SevenNet-l3i5 (machine-learned potential) gives Mo3Ru5 in P4/mmm, #123 an enthalpy of formation of 0.03 eV atom⁻¹.
SevenNet-l3i5 (machine-learned potential) gives ZnCuCoMg in Pmmm, #47 an enthalpy of formation of -0.02 eV atom⁻¹.